First-principles data

orthorhombic Cs$_2$AuF [Pmmm] by r²SCAN+rVV10 -> D$_{calc}$ 6.16 g/cc, formation energy ΔE$_{cp}$ relative to the most competing phases 20 meV per atom, E$_{coh}$ 3.16 eV atom⁻¹
cubic LiPt$_6$Sb [Fm$\bar{3}$m] by r2SCAN -> D$_{calc}$ 17.45 g/cc, formation energy ΔE$_{cp}$ relative to the most competing phases 33 meV per atom, E$_{coh}$ 5.11 eV atom⁻¹, total density of states (TDOS) at E$_F$ 0.58 per eV per atom